| crystal | symmetry | system | functional | remark | result |
|---|---|---|---|---|---|
| OH⁻ formation from gaseous MoF<sub>5</sub>(OH) by electron-induced ion-pair dissociation, leaving MoF<sub>5</sub>⁺ | - | - | ωB97M-V//ωB97X-D3(BJ) | not checked against measurements | thermochemical threshold energy at 0 K 11.17 eV |
| gaseous SnMeF | - | name: fluoro(methyl)tin | ωB97M-V//ωB97X-D3(BJ) | - | Sn 5p share of the orbital emptied by vertical ionization 33 %; C 2p share of the orbital emptied by vertical ionization 31 %; Sn 5s share of the orbital emptied by vertical ionization 21 %; F 2p share of the orbital emptied by vertical ionization 6 %; root-mean-square radius of the orbital emptied by vertical ionization 1.9 Å |
| α-cristobalite SiO2(101) with 4.9 single silanols per nm² | - | Mo atom (in Cl3H2MoO2; bonded to 2 O and 3 Cl, and to O of the surface) of the adsorbed product of the step O-MoOCl3* + H2O → O-MoCl3(OH)2* (earlier: MoOCl4 binds at O-H and loses Cl as HCl), coverage 0.61 per nm² | r²SCAN ΔSCF on r²SCAN+rVV10 geometries | its lab check passed, but had no case like this; its calibration, in a metal, may not carry over; the product may have lower forms; less sure, as electrons probably drifted into a level that the hole pulls down; functionals disagree widely; less sure for a transition metal in a compound | core-level Mo 3d5/2 binding energy (from the vacuum level of the adsorbate-free surface, calibrated to one measured line) 239.58 eV |
| gas-phase dissociative electron attachment e⁻ + Co(acac) → Co⁻ + acac | - | acac: acetylacetonato | B2GP-PLYP-D3(BJ)//ωB97X-D3(BJ) | not checked against measurements; spin-contaminated; an electronic state is unsure | thermochemical threshold energy at 0 K 2.40 eV |
| Al(111) with adsorbed PH<sub>3</sub> and no other surface species or termination layer | - | adsorbed as the whole molecule, 0.91 per square nanometre | r²SCAN+rVV10 | - | work function change on adsorption -0.62 eV |
| amorphous-phase Ta<sub>2</sub>O<sub>5</sub> | - | reaction Ta-O + NH3 → Ta-NH2 + H-O of one molecule with one Ta-O bond, attack on Ta bonded to 5 O, cleaving one 1.92 Å bond to O that bridges 2 Ta at 153°, site chosen for low product energy | r²SCAN+rVV10 | not checked against measurements; a learned potential made the glass; the search is unsure in glasses with a metal | energy of the molecule beside the bond before it reacts (relative to the free gas and the empty glass) -0.81 eV |
| (Ga, Sb) co-doped anatase TiO<sub>2</sub> (1 Ga_Ti + 1 Sb_Ti in 8 f.u.) | - | minimum-energy configuration among those examined, no residual stress, sp. gr. P-42m, anatase parent-cell axes (a ≤ b), monodomain at constant strain and 0 K | r²SCAN+rVV10 with PBEsol's Born charges and ε∞ | this method missed its lab check | mean static permittivity 33.6; static permittivity along a 40.8; static permittivity along b 40.8; static permittivity along c 19.1 |
| perovskite SrTiO3 with 5 Sn for Ti in 8 formula units | - | one quasi-random cell, stress-free, space group P1 | PBEsol | not checked against measurements | lowest zone-center optical phonon (40-atom cell, no LO-TO splitting) 59 cm-1; highest zone-center optical phonon (40-atom cell, no LO-TO splitting) 767 cm-1 |
| Gd-substituted AlN in the layered hexagonal phase, kept flat, with Gd at 33.3% cation-site occupancy | - | +3% biaxial strain relative to the wurtzite phase's (0001) plane, one Al<sub>32</sub>Gd<sub>16</sub>N<sub>48</sub> SQS cell | r²SCAN+rVV10 | - | volume per cation site 24.84 Å³; c/a ratio 1.397; mean in-plane stress (positive if tensile) -6.6 GPa |
| 1 ML H(fcc)/Ru(0001) | - | Al atom (bonded to 3 Cl, and to Ru of the surface) of intact adsorbed AlCl3, coverage 0.99 × 10¹⁴ cm⁻² | RPBE ΔSCF on r²SCAN+rVV10 geometries | its lab check passed, but had no case like this; its calibration, in a metal, may not carry over | core-level Al 2p3/2 binding energy (from the Fermi level, calibrated to one measured line) 73.60 eV |
| reaction Al(CH3CH(CH3)O)(N(CH3)2)2* → Al(CH3CH(CH3)O)(N(CH3)2)* + N(CH3)2* on Al-terminated γ-TiAl(110) | - | - | harmonic transition-state theory on rev-vdW-DF2 | this method missed its lab check on barriers | log10 of the forward rate constant in s⁻¹ (200 °C) 7.3; log10 of the forward rate constant in s⁻¹ (300 °C) 8.5; log10 of the forward rate constant in s⁻¹ (400 °C) 9.4; log10 of the backward rate constant in s⁻¹ (300 °C, per site at unit coverages) 8.3; log10 of the reaction probability per collision from the gas (300 °C) 0.0 |
| wurtzite GaN with Be on 8.33% of the cation sites and Si on 8.33% of the cation sites | - | stress-free, one quasi-random Ga40Be4Si4N48 cell | r2SCAN | not checked against measurements | static permittivity perpendicular to c (at fixed strain) 9.75; static permittivity along c (at fixed strain) 11.01 |
| gas-phase ion-pair formation e⁻ + SiCpF2 → SiCpF⁺ + F⁻ + e⁻ | - | - | PBE0-D3(BJ)//ωB97X-D3(BJ) | not checked against measurements | thermochemical threshold energy at 0 K 9.12 eV |
| the gas-phase dissociative electron attachment e⁻ + MoCl(CO) → Mo(CO) + Cl⁻ | - | - | ωB97M-V//ωB97X-D3(BJ) | not checked against measurements | thermochemical threshold energy at 0 K 1.32 eV |
| gas-phase dissociation ZrF4(NMe3) → ZrF4 + NMe3 | - | - | r²SCAN-D4//ωB97X-D3(BJ) | not checked against measurements | bond dissociation energy at 0 K 1.12 eV |
| dissociation step *Hf(HCl)NCl<sub>2</sub> → *HfNCl<sub>2</sub> + *HCl on the (100) facet of HfN terminated by both Hf and N | - | - | r²SCAN+rVV10//rev-vdW-DF2 | the same calculation in rev-vdW-DF2 missed its lab check; freeing the products takes more than this barrier; a reactant or product has no intact minimum | activation barrier from the adsorbed reactant 0.10 eV |
| SiH<sub>4</sub> adsorbed on the clean NiSi(010) surface, indexed in the Pnma setting with b shortest | - | adsorbed as the whole molecule, 0.89 per square nanometre | RPA@PBEsol//r²SCAN+rVV10 | not checked against measurements; the thin slab distorts; the surface is metastable, as it has a lower form; at best metastable, as a reacted form is lower in r2SCAN+rVV10 | adsorption energy (negative if bound) -0.46 eV |
| adsorbate-free amorphous HfO<sub>2</sub> | - | etch step PF3(g) → F (on 1 Hf) + PF2 (on 1 O) (PF3 breaking its P-F bond), A = 1.19 nm² per surface cell | r²SCAN+rVV10 | not checked against measurements; a lower path may exist; one patch of a glass that a learned potential made | activation barrier (from the adsorbed state) 0.11 eV; transition-state energy (relative to the separated reactants) -0.76 eV; reverse barrier 1.40 eV |
| gas-phase ion-pair formation e⁻ + SiMe(OH) → Si(OH)⁺ + CH3⁻ + e⁻ | - | - | PBE0-D3(BJ)//ωB97X-D3(BJ) | not checked against measurements | thermochemical threshold energy at 0 K 9.92 eV |
| gaseous [ZnH(NMe2)]2 | - | - | PBE0-D3(BJ) | - | Zn-H distance (centre to ligand) 1.536 Å; Zn-N distance (centre to ligand) 2.026 Å; intrinsic atomic orbital charge on the central Zn 1.21 e; Bader charge on the central Zn 0.93 e; distance between the two central atoms 2.867 Å |
| otherwise bare Si(001)-2×1 surface with a full top layer of As atoms | - | neutral Ge atom on Si's site, lateral cell area of 2.36 nm² | rev-vdW-DF2//r²SCAN+rVV10 | r2SCAN+rVV10 missed its lab check | segregation energy from the ninth atomic layer to the second atomic layer (negative if favourable) -0.05 eV; segregation energy from the ninth atomic layer to the third atomic layer (between the dimer rows) (negative if favourable) -0.07 eV; segregation energy from the ninth atomic layer to the third atomic layer (under a dimer row) (negative if favourable) 0.06 eV; segregation energy from the ninth atomic layer to the fourth atomic layer (between the dimer rows) (negative if favourable) -0.06 eV; segregation energy from the ninth atomic layer to the fourth atomic layer (under a dimer row) (negative if favourable) 0.04 eV; segregation energy from the ninth atomic layer to the sixth atomic layer (negative if favourable) 0.00 eV |
| Mo2CoB2 | Immm | axes a < b < c | r²SCAN + Boltzmann transport with electron-phonon scattering | this method missed its lab check | phonon-limited resistivity at 295 K (along a) 20.3 μΩ cm; phonon-limited resistivity at 295 K (along b) 15.9 μΩ cm; phonon-limited resistivity at 295 K (along c) 26.9 μΩ cm; phonon-limited resistivity at 295 K (from the conductivity's mean over directions) 20.1 μΩ cm; electron mean free path at 295 K, as ρλ over the phonon-limited resistivity 5.20 nm |
| carbon interstitial (C_i) in the vicinity of the SiO<sub>2</sub>–4H-SiC(11-20) interface | - | in amorphous SiO<sub>2</sub>, 2.2 Å from interface 1, coordinated by 1 O and 1 Si in charge state +2 and by 1 O and 2 Si in charge state -2 | HSE06 | one site in one model; includes a wider rearrangement of the stack; this method missed its lab check | effective correlation energy U (charge 0) 3.22 eV |
| the reaction SiCl3OC(CH3)(CHC(CH3)(O))* → SiCl2OC(CH3)(CHC(CH3)(O))* + Cl* on Si-terminated MnP-type RhSi(011) (axes b < a < c) | - | - | harmonic transition-state theory on optB88-vdW//rev-vdW-DF2 | the same calculation in rev-vdW-DF2 missed its lab check on barriers | log10 of the backward rate constant in s⁻¹ (300 °C, per site at unit coverages) -6.4; log10 of the reaction probability per collision from the gas (300 °C) 0.0 |
| the gas-phase dissociative electron attachment e⁻ + SiF3(NHtBu) → SiF2(NHtBu) + F⁻ | - | - | PBE0-D3(BJ)//ωB97X-D3(BJ) | not checked against measurements | thermochemical threshold energy at 0 K 3.53 eV |
| monoclinic (P21/c) Hf0.5Zr0.5O2 with Mg on 3.12% of the cation sites and compensating vacancies on 1.56% of the O sites | - | clamped to the polar phase's (111) plane at +1% biaxial strain, in its own lowest orientation, one quasi-random Zr16Hf15MgO63 cell | PBEsol | not checked against measurements | shortest edge of the pseudocubic cell 4.929 Å; middle edge of the pseudocubic cell 5.076 Å; longest edge of the pseudocubic cell 5.293 Å |
| TiN (titanium nitride) | Fm-3m | bound Ar–vacancy pair, with the vacancy on the Ti site,, Ar with 6 N and 12 Ti neighbors | r²SCAN+rVV10 on rescaled r²SCAN geometries | not checked against measurements; the small cell strains the interstitial, raising its energy | binding energy of interstitial Ar to the vacancy (positive if they attract, without zero-point energy) 6.79 eV; binding energy of interstitial Ar to the vacancy (positive if they attract, with zero-point energy from r2SCAN) 6.78 eV |
| 1T-hafnium disulfide | - | chlorine substitutional on sulfur (ClS), growth conditions chosen to minimise the dopant's formation energy, chemical potentials of -2.28 eV (Cl) and -1.85 eV (S) referenced to the elements | r²SCAN+rVV10 with HSE06 band edges + a hydrogenic model with r²SCAN's band mass | not checked against measurements | formation energy with Fermi level at valence band top (charge 0) 0.45 eV |
| the reaction CCCC* → 2 C2* on Ru/Si-terminated CsCl-type RuSi(110) | - | - | harmonic transition-state theory on rev-vdW-DF2 | this method missed its lab check on barriers | log10 of the backward rate constant in s⁻¹ (300 °C, per site at unit coverages) 5.1 |
| gaseous MoCpCl(CO)3⁺ | - | doublet, cation of: tricarbonylchloro(cyclopentadienyl)molybdenum | ωB97X-D3(BJ) | - | largest C-Mo-Cl angle 119 degrees; smallest C-Mo-Cp angle 108 degrees; largest C-Mo-Cp angle 115 degrees; Cl-Mo-Cp angle 126 degrees |
| F-decorated O vacancy near the interface of amorphous HfO<sub>2</sub> on amorphous InGa<sub>3</sub>Zn<sub>2</sub>O<sub>8</sub> | - | d<sub>int</sub> = 0.1 Å (in a-HfO<sub>2</sub>, from interface #2) | r2SCAN | one site in one model; not checked against measurements | binding energy (positive if bound) relative to a free F atom (charge +1 before and after) 6.11 eV |
| single Zn atom on freestanding monolayer 1H-MoSe<sub>2</sub> with one Mo and its six coordinating Se atoms removed | - | adatom at its adsorption site, supercell with 74 sheet atoms | r²SCAN+rVV10 | - | highest filled level relative to the vacuum (on the atom's side) -5.43 eV; lowest empty level relative to the vacuum (on the atom's side) -5.24 eV |